1. Cs2ZrO3 [Cmcm], neutral oxygen-site vacancy (VO) (3-fold site), 36-atom host supercell: HSE06 calculated largest spacing between adjacent energy levels near the Fermi level 3.368 eV, calculated HOMO-LUMO gap 1.909 eV
2. Ag2GeSiTe4 [Fmm2]: PET-MAD-S 1.6 (machine-learned potential) arithmetic mean of the Voigt and Reuss shear moduli 12.39 GPa, Young's modulus E in the Hill approximation 33.16 GPa, Poisson's ratio from the Hill-averaged bulk and shear moduli 0.338
3. Nb6MnAl [Pm-3], chromium replacing manganese (CrMn), 1-in-4 replacement: r2SCAN+rVV10 substitution energy 0.30 eV
4. LaAuInGa2 [Imm2], (100) surface plane, 8.7 Å thin film: r²SCAN calculated band gap 0.00 eV
5. Mg2Y2Rh4SnSi3 [Cm]: BEEF-vdW calculated band gap 0.00 eV
6. Au5CuSn6 [P-31m], (10-10) surface plane, 19.3 Å thin film: HSE06 (remark: doubtful) N(E) within ~0.2 eV of E_F 0.368 states/eV per atom
7. cubic ReO3, nitrogen replacing oxygen (NO), doped with 4.17% nitrogen: HSE06 (remark: doubtful) N(E) within ~0.4 eV of E_F 0.199 states/eV per atom
8. ScAu3 [Pmmn], (001) surface, 14.9 Å film: HSE06 N(E) within ~0.2 eV of E_F 0.314 states/eV per atom
9. Ta2RuFe3 [P63/mmc]: MACE-MPA-0 (machine-learned potential) enthalpy of formation -0.19 eV atom⁻¹
10. Yb2PdIr3 [R-3m]: r²SCAN crystal density 16.30 g cm⁻³, length of lattice vector c 13.16 angstrom, average nearest-neighbor distance around Pd (CN = 6) 2.667 angstrom
11. TaNbW2Co12 [P3m1], neutral W vacancy (site 2 of 2), 48-atom cell, from the pure elements: BEEF-vdW (remark: doubtful: it includes the strain energy of another functional's geometry) E_f 3.19 eV
12. Ag4TeO4S [P213], As substituting for O (site 2 of 2), 1 in 16: r²SCAN unit-cell edge length a 8.820 angstrom, avg. dopant–NN distance 2.289 angstrom, relative change in volume per atom 2.638 %
13. spinel TiS2, silicon replacing titanium (SiTi), 1-in-16 replacement: HSE06 calculated largest spacing between adjacent energy levels near the Fermi level 0.343 eV, calculated HOMO-LUMO gap 0.343 eV; vs lab value: undoped TiS2 (C6, P-3m1): optical gap = 0.7 eV (298 K, Ti1+xS2, x near 0)
14. Cd6ZnHg3Se2Te8 [Pm]: PBEsol mixing energy relative to Cd3Hg2SeTe4 and Cd3Zn2SeTe4 in the R3m structure 1.083 meV atom⁻¹
15. Be2SnSiP4 [I-4], gold replacing beryllium (AuBe) (site 1 of 2), 1-in-10 replacement: AM05 (remark: doubtful: the moment doesn't fit the electron count, so bands are partly filled on this k-mesh) calculated largest spacing between adjacent energy levels near the Fermi level 0.504 eV, calculated HOMO-LUMO gap 0.000 eV
16. monoclinic ZnAs2, lead replacing zinc (PbZn) (site 2 of 2), 1-in-8 replacement: r²SCAN calculated HOMO-LUMO gap 0.152 eV